DFT results

orthorhombic MoP2Zr [Imm2, #44], +1.5% uniaxial strain along [001] by PBEsol → density of states N(E) averaged over approximately EF ± 0.2 eV 0.298 states/eV per atom, elastic strain energy 1.936 meV per atom, uniaxial stress (tension positive) 2.657 GPa
ZrS2, sheet, -0.75% biaxial strain in its plane by SevenNet-l3i5 (machine-learned potential) → elastic strain energy 1.218 meV per atom, average in-plane stress (tensile positive) -0.672 N/m